DFT results

DFT-r2SCAN run on TlSbO4 in Cmmm, orthorhombic finished: unit-cell edge length a = 6.848 Å, lattice parameter b = 7.211 Å, c lattice constant = 3.215 Å, crystallographic density Dx = 8.160 g/cm^3, mean nearest-neighbour (NN) spacing = 2.021 Å, smallest interatomic separation = 1.952 Å
DFT-r2SCAN run on PtCu5 in Cm, monoclinic finished: unit-cell edge length a = 9.466 Å, lattice parameter b = 2.694 Å, c lattice constant = 6.011 Å